Simulation summary

a (11-20)-oriented PtSbSr surface [P-6m2, #187] (6.8 Å thin film) was studied in MS-B86bl, where its work function Φ equals 3.60 eV.